Mg$_{5}$In (space group R32), (10$\bar{1}$0) face, 9.5 Å slab by WC -> E$_{vac}$ − E$_{F}$ 3.1 eV
Sc5SnTe5 (space group C2/m), (100) surface, 6.1 Å film by HSE12s -> E$_{vac}$ − E$_{F}$ 4.0 eV
NiCu$_{3}$Al$_{3}$ (space group R3m), (11$\bar{2}$0) face, 6.7 Å slab by r2SCAN -> E$_{vac}$ − E$_{F}$ 4.5 eV
Hf2TiSe2Te4 (space group C2/m), sheet, 1 layer by LDA -> E$_{vac}$ − E$_{F}$ 5.2 eV
TiNb, film, in (110) orientation,, approximately 14 Å thick, with Zn on the outermost Nb sites by HSE06 -> E$_{vac}$ − E$_{F}$ 3.5 eV
L10 NiFe (space group P4/mmm), (110) face, 7.0 Å slab by PBEsol -> E$_{vac}$ − E$_{F}$ 4.8 eV
V$_{4}$NiGa (space group Cmmm), (100) face, 3.9 Å slab by LDA -> E$_{vac}$ − E$_{F}$ 4.7 eV
VMo6 (space group R-3m), (10-11) surface, 7.5 Å film by HSE06 -> E$_{vac}$ − E$_{F}$ 4.1 eV
Sc3GaO (space group Cmcm), (110) surface, 12.7 Å film by r2SCAN -> E$_{vac}$ − E$_{F}$ 3.1 eV
CaMgYZn, film, in (110) orientation,, film thickness ~10 Å by vdW-DF3-opt1 -> E$_{vac}$ − E$_{F}$ 3.3 eV
face-centered cubic Pt, (311) face, 3.5 Å slab by PBEsol -> E$_{vac}$ − E$_{F}$ 5.5 eV; vs lab value: Pt (fcc, Fm-3m): work function = 5.6 eV
InSbSe$_{3}$, lead atom occupying an indium lattice site (PbIn) in a sheet, 1 out of 4 by EV93 (remark: doubtful) -> E$_{vac}$ − E$_{F}$ 4.9 eV
Ti$_{2}$Si (space group I4/mcm), (100) face, 15.2 Å slab by SCAN+rVV10 -> E$_{vac}$ − E$_{F}$ 3.1 eV
Hf$_{3}$Zr$_{2}$S$_{6}$Te$_{4}$ (space group Cm), 2D form, 2-layer stack by rev-vdW-DF2 (remark: doubtful) -> E$_{vac}$ − E$_{F}$ 5.2 eV
Sr2Pt3Zn6, (10-10) film, about 13 Å thick (on the ordered crystal's own axes), with Au for the outermost Pt by r²SCAN-L -> E$_{vac}$ − E$_{F}$ 3.4 eV
LaCo$_{2}$Ga$_{5}$ (space group Immm), (100) face, 9.9 Å slab by LDA -> E$_{vac}$ − E$_{F}$ 4.5 eV
La$_{2}$SbO$_{2}$ (space group I4/mmm), (101) face, 3.8 Å slab by r2SCAN (remark: doubtful: the cells may differ in a second way, such as a distortion that only some of them made, so their differences needn't come from the stated change) -> E$_{vac}$ − E$_{F}$ 3.3 eV
TaCo$_{4}$Al$_{3}$ (space group I4/mmm), (100) face, 6.1 Å slab by r2SCAN -> E$_{vac}$ − E$_{F}$ 4.7 eV
Co$_{2}$PtAl$_{3}$, film, in (110) orientation,, ~8 Å thick, indexed on the ordered crystal's axes, outermost Al replaced by Ga by HSE06 (remark: doubtful) -> E$_{vac}$ − E$_{F}$ 4.8 eV
Sb$_{6}$S$_{4}$Se$_{2}$Te$_{3}$, neutral antisite antimony on the sulfur sublattice (SbS) (site 3 of 4) in a sheet, simulation box of 30 atoms by GAM (remark: doubtful) -> E$_{vac}$ − E$_{F}$ 4.8 eV
Nb$_{4}$W$_{3}$Mo$_{2}$ (space group P$\bar{3}$m1), (10$\bar{1}$0) face, 15.6 Å slab by HSE12s -> E$_{vac}$ − E$_{F}$ 3.9 eV
Sc$_{5}$TiIn$_{6}$ (space group Immm), (001) face, 13.3 Å slab by vdW-DF -> E$_{vac}$ − E$_{F}$ 3.4 eV
MgScAu2 (space group Fm-3m), (110) surface, 9.3 Å film by HSE06 -> E$_{vac}$ − E$_{F}$ 3.7 eV
Sc$_{3}$As$_{2}$S, film, in (010) orientation,, film thickness ~8 Å by PBEsol -> E$_{vac}$ − E$_{F}$ 3.6 eV
Pd$_{4}$AuSn (space group C2/m), (100) face, 8.4 Å slab by r2SCAN -> E$_{vac}$ − E$_{F}$ 4.5 eV
Nb$_{4}$VRu (space group P4/mmm), (110) face, 11.2 Å slab by PBEsol -> E$_{vac}$ − E$_{F}$ 4.4 eV
Ni$_{5}$Al$_{3}$ (space group Pbam), (100) face, 4.9 Å slab by PBEsol -> E$_{vac}$ − E$_{F}$ 4.6 eV
ScHfAg$_{4}$ (space group P4/mmm), (110) face, 9.9 Å slab by MS1 -> E$_{vac}$ − E$_{F}$ 4.3 eV
TaNbMo2 (space group Cmm2), (010) surface, 11.4 Å film by r²SCAN+SOC -> E$_{vac}$ − E$_{F}$ 4.6 eV
Ti$_{3}$Fe$_{2}$Ga (space group P4/mmm), (110) face, 4.1 Å slab by PBEsol -> E$_{vac}$ − E$_{F}$ 4.2 eV
Y2IrGe, (010) film, about 8 Å thick (on the ordered crystal's own axes), with Rh for the outermost Ir by rev-vdW-DF2 -> E$_{vac}$ − E$_{F}$ 3.8 eV
Sr$_{4}$Au$_{2}$N (space group I4/mmm), (100) face, 7.6 Å slab by HSE06 -> E$_{vac}$ − E$_{F}$ 2.5 eV